[PET-OMat-S (machine-learned potential)] MoW₂Pt₆Cu₃ [Cmmm]: bulk modulus B = 210 GPa
[HSE06 hybrid DFT] Ca2HfTaN4 [P2/m], neutral N interstitial, 32-atom cell: DOS near EF (about ±0.4 eV) = 0.169 states/eV per atom
[PBEsol0] HfTi₂O₆ [P1], neutral Li interstitial, periodic cell with 36 atoms: calculated largest eigenvalue gap in the neighborhood of the Fermi level = 2.499 eV, calculated E_LUMO − E_HOMO = 2.470 eV, net magnetic moment of the simulation cell (spin only) = 1 Bohr magnetons, maximum atom-resolved spin moment = 0.700 Bohr magnetons
[r2SCAN meta-GGA] NaSmSe₂ [R-3m], (11-20) face, film thickness 4.2 Å: ionization potential (IP) = 5.34 eV
[PBEsol+D3(BJ)] Li4Sr3Si2N6 [C2/m], neutral Li interstitial, 45-atom cell: calculated largest eigenvalue gap in the neighborhood of the Fermi level = 1.976 eV, calculated E_LUMO − E_HOMO = 0.000 eV
[WC] Co11Pd3 [P3m1]: DOS near EF (about ±0.4 eV) = 0.936 states/eV per atom, spin polarization P close to the Fermi level = -56.43 %, maximum atom-resolved spin moment = 1.731 Bohr magnetons
[r2SCAN meta-GGA] CoAlCl₆, neutral vacancy on the Cl sublattice in a sheet, periodic cell with 32 atoms (remark: doubtful: the run may have ended in a false, metastable or unconverged electronic or spin state): geometric thickness (center to center of the outermost atoms) = 2.944 Å, average outward displacement of the defect's nearest neighbors = 0.292 Å, maximum host-atom displacement = 0.360 Å
[optB86b-vdW] CaAg2Zn2 [I4/mmm], neutral Zn vacancy, 25-atom cell: DOS near EF (about ±0.4 eV) = 0.456 states/eV per atom
[HSE06 hybrid DFT] Mg2ZrO4 [C2/m], neutral Mg vacancy, 42-atom cell, from the pure elements: defect formation energy = 9.14 eV
[r2SCAN meta-GGA] Sc₄PAsBi₂ [Imma]: DOS near EF (about ±0.4 eV) = 0.201 states/eV per atom
[DFT (PBEsol)] Ca₅Pd₄Ag [P4/mmm], (101) face, film thickness 3.4 Å: surface energy per unit area = 1.03 J m-2
[DFT (PBEsol)] Ca₃YIn₁₂ [P4/mmm], neutral Ca interstitial, relative to the pure elements, supercell of 32 atoms (remark: doubtful): defect formation energy = 1.53 eV
[HSE06 hybrid DFT] Ti₅Si [Cmmm], Mo atom occupying a Ti lattice site (site 1 of 3), substitution level 1/30: substitution energy E_sub = 0.60 eV
[DFT (PBEsol)] W₄MoO₁₂ [I4/mmm], vanadium atom occupying a W lattice site, substitution level 1/8: DOS near EF (about ±0.4 eV) = 0.349 states/eV per atom, spin polarization P close to the Fermi level = 0.34 %, maximum atom-resolved spin moment = 1.034 Bohr magnetons
[DFT (PBEsol)] V₂Rh₃ [Immm], (110) face, film thickness 4.3 Å: DOS near EF (about ±0.2 eV) = 1.112 states/eV per atom
[DFT (PBEsol)] La₂Cu₂Ga [P4/mbm]: bulk modulus B = 66 GPa
[HSE06 hybrid DFT] NaMoF6 [Fm-3m], (001) surface, 8.4 Å film: maximum atom-resolved spin moment = 0.593 Bohr magnetons
[r2SCAN meta-GGA] monoclinic ScOF [P21/c], (010) surface, 10.2 Å film: conduction band minimum below the vacuum level = 0.81 eV
[DFT (PBEsol)] Sc5AuCu4 [P4/mmm] (remark: without LO-TO splitting): maximum zone-center phonon frequency (no LO-TO splitting) = 249 cm⁻¹
[DFT (PBEsol)] Zr₅S₄ [I4/m] (remark: doubtful: the average over energy may be far from the value at the Fermi level itself, and can even change the other way): DOS near EF (about ±0.4 eV) = 0.656 states/eV per atom
[r2SCAN meta-GGA] Sc₅AgSe₆S₂ [R3m]: conduction-band effective mass = 0.65 m₀
[HSE06 hybrid DFT] Zn₂SiO₄ [I-42d], Zr atom occupying a Zn lattice site, substitution level 1/8: substitution energy E_sub = -1.06 eV
[optB88-vdW] TiIrRhAl [Imm2]: DOS near EF (about ±0.4 eV) = 0.372 states/eV per atom
[LAK] LiAgPb2Cl6 [R3], neutral O interstitial, 40-atom cell, from the pure elements (remark: doubtful: it includes the strain energy of another functional's geometry): defect formation energy = 0.91 eV